## Co12Pt17 (space group #217)
r²SCAN results
nearest neighbours (Co–Co): 2.34 Å
nearest neighbours (Co–Pt): 2.55 Å
nearest neighbours (Pt–Pt): 2.71 Å

## BaSrBiSbO6 (space group R3)
r²SCAN results
quadrupole coupling size (Sr): 33.7 MHz
highest NQR line (Sr): 5.61 MHz
field gradient Vzz (Bi): 1.01 ×10²¹ V/m²
field gradient's asymmetry (Bi): 0.00
quadrupole coupling size (Bi): 10.3 MHz
highest NQR line (Bi): 1.71 MHz

## monoclinic Ga2S3 (space group #9)
r²SCAN results
energy above hull: 0.0 meV/atom
cohesive energy: 3.72 eV/atom
density: 3.58 g/cm³
expt.: cohesive energy 3.92 eV per atom (heats of formation), density 3.74 g/cm³ (α, monoclinic)

## Y3Co2Si7 (space group Amm2)
r²SCAN results
mean Bader basin volume (Y): 14.4 Å³
mean Bader basin volume (Co): 14.9 Å³
mean Bader basin volume (Si): 17.9 Å³